First-principles data

Compound  Space group  Case  Method  Remark  Result  measured
SrLuAgTe3  P21/m  -  r²SCAN+rVV10  -  crystal density 6.84 g/cc; E_coh 4.24 eV atom⁻¹  -
HgMnGeO4  Pnma  -  r²SCAN+U+rVV10  -  incompressibility 130 GPa  -
LiMn₂Pd₃  P4/mmm  -  r2SCAN  -  calculated electronic band gap 0.00 eV  -
CaMnHf₂Se₆  C2/m  -  r2SCAN  the magnetic order is undecided  magnetic moment per atom 0.17 Bohr magnetons per atom  -
TiO₂(101) surface  I-42d  -  r2SCAN  -  surface energy 1.01 J/m^2  TiO2 (rutile, P42/mnm): mean surface energy = 2.2 J/m² (surface enthalpy)
Ti₅SnTe₃  Cm  -  PBEsol  -  V/N 20.6 Å³ per atom  -
MgNb  Pm-3m  -  r2SCAN  the magnetic order is undecided  site magnetic moment (max.) 0.61 Bohr magnetons; saturation magnetization 0.00 T; magnitude of the spin polarisation P at the Fermi energy 0.00 %; E(lowest non-FM order) − E(FM) -2 meV per magnetic atom  -
IrMoO₅  P-1  -  r²SCAN+rVV10  -  formation energy from the elements -1.59 eV atom⁻¹  -
Li₅AgHg₃Sb₄  P-43m  -  r²SCAN+rVV10  -  V/N 22.1 Å³ per atom  -
V₅Fe₂Si  Pn-3m  -  r2SCAN  -  V/N 12.5 Å³ per atom  -
VZn2  P6/mmm  j: 0.32, double counting: fixed, bands: pbesol, kelvin: 600  PBEsol+DMFT at 600 K with J = 0.32 eV and a fixed double counting  -  magnetic-ion character at the poorer band edge in DMFT, set to 0 if gapless or if a wide band determines the gap 0.00 %  -
Mn4Ir2PtGa  Imm2  -  r2SCAN  -  crystal density 12.72 g/cc; decomposition energy ΔEd (compound minus competing phases) 90 meV atom⁻¹; E_coh 4.89 eV atom⁻¹; DOS(EF) 0.46 per eV per atom  -
Mn₄Ni₃Al(011) surface  Imm2  -  r2SCAN  -  surface energy 1.93 J/m^2  -
Mn₂Co₄GeAs(100) surface  P4/mmm  -  r2SCAN  -  surface energy 1.86 J/m^2  -
Sr₃LaNb₃O₁₂  R3  -  r²SCANh  -  V/N 13.3 Å³ per atom  -
GeVO₃  R-3  -  r²SCAN+U  -  site magnetic moment (max.) 2.17 Bohr magnetons; saturation magnetization 0.00 T; E(lowest non-FM order) − E(FM) -224 meV per magnetic atom  -
Fe₂PdS₄  R-3m  -  r²SCAN+rVV10  -  V/N 16.2 Å³ per atom  -
Ba₆Hf₃TaMoTcO₁₈  P4mm  -  r2SCAN  -  magnetic moment per atom 0.00 Bohr magnetons per atom  -
Ag2Ge2RuS5  R-3m  -  r²SCAN+rVV10  -  magnetic moment per atom 0.00 Bohr magnetons per atom  -
Sr₅ZnP₄  P1  spin-paired calculation  r2SCAN  -  formation energy from the elements -1.09 eV atom⁻¹  -
Ta3C  P21/m  -  r2SCAN  -  crystal density 15.45 g/cc; decomposition energy ΔEd (compound minus competing phases) 27 meV atom⁻¹; E_coh 8.37 eV atom⁻¹; DOS(EF) 0.47 per eV per atom  -
AcNiO₂  P4/mmm  -  r2SCAN  -  V/N 14.2 Å³ per atom  -
CoGe₇  R-3m  -  r2SCAN  -  formation energy from the elements 0.01 eV atom⁻¹  -
TaNbGe₂As₆  P2/m  -  r²SCAN+rVV10  -  formation energy from the elements -0.30 eV atom⁻¹  -
La₂MnIrN₄  I4₁/acd  -  r2SCAN  -  formation energy from the elements -0.96 eV atom⁻¹  -
Mg₇Ga₄(11-20) surface  P-6m2  -  r2SCAN  -  surface energy 0.82 J/m^2  -
Ag₂MgO₂  P-3m1  -  r2SCAN  -  formation energy from the elements -1.20 eV atom⁻¹  -
Zn₂ScGaS₅(10-11) surface  R3m  -  r²SCAN+rVV10  perhaps lowered by a distortion  surface energy 0.43 J/m^2  -
Co₂MnO₅(OH)  Pmn2₁  (010) surface plane  r2SCAN  -  electron work function 6.40 eV  -
BiSnGeO₅  P4/mmm  -  r²SCAN+rVV10  -  formation energy from the elements -1.43 eV atom⁻¹  -
BaGa2GeTe5  Pm  -  r2SCAN  -  formation energy from the elements -0.59 eV atom⁻¹  -
Zn₃TeO₆  C2/c  -  r2SCAN  -  crystal density 6.07 g/cc; E_coh 3.85 eV atom⁻¹  -